Calculated properties

Calculations on Mg impurity on a mixed (Ga,In) site at the interface between TiN(001) and In<sub>0.5</sub>Ga<sub>0.5</sub>As(001) (1.44×10¹⁴ per cm²) with r²SCAN (remark: an idealized interface; this method failed its lab check on Si and Ge) yield an energy relative to the main interface site (in place of In, in the second atomic layer of In0.5Ga0.5As) of 0.22 eV.
With r²SCAN, we obtain for PdTe on AlN(0001) an interface energy of 1.87 J/m².
With HSE06 + spin-orbit coupling, we obtain for the In<sub>0.25</sub>Ga<sub>0.75</sub>As<sub>0.625</sub>P<sub>0.375</sub>–In<sub>x</sub>Ga<sub>1−x</sub>As (x = 0.125) heterointerface (substrate: GaAs(001)) an electron barrier from the first layer into the second of -0.123 eV, a hole barrier from the first layer into the second of -0.167 eV, a computed first layer's gap of 1.380 eV and a computed second layer's gap of 1.089 eV.
Calculations on orthorhombic CaTi<sub>2</sub>O<sub>4</sub>(001) on a rhombohedral RbErO<sub>2</sub>(0001) substrate with r2SCAN+rVV10 (remark: this method failed a lab check: work of separation) yield a work of separation of 0.26 J/m².
Calculations on cubic Cu<sub>3</sub>Au(100) on a hexagonal SrCuAs(10-10) substrate with r2SCAN+rVV10 (remark: this method failed a lab check: work of separation) yield a work of separation of 1.94 J/m².
With r2SCAN+rVV10, we obtain for 3C-Ag(111) on a tetragonal Ba<sub>3</sub>SiO<sub>5</sub>(112) substrate a shortest distance across of 2.38 Å and an interface dipole of 1.98 eV.
Calculations on Sb occupying the Si site at the SiO<sub>2</sub>/Si(111) boundary, abrupt model (1.95×10¹⁴ per cm²) with r²SCAN (remark: a nearly equal site gives another shift; energies inside the oxide are probably several eV too high; an idealized interface; this method failed its lab check) yield an energy relative to the main interface site (in place of Si, in the interior of SiO2) of 5.49 eV and an energy relative to the main interface site (in place of O, in the interior of SiO2) of 1.33 eV.
With dielectric-dependent PBE0, we obtain for GaN covered by Sc<sub>0.7</sub>Tm<sub>0.3</sub>O<sub>0.91</sub>N<sub>0.39</sub> (remark: a learned potential made the glass; 4f levels left out) a computed insulator gap of 3.835 eV.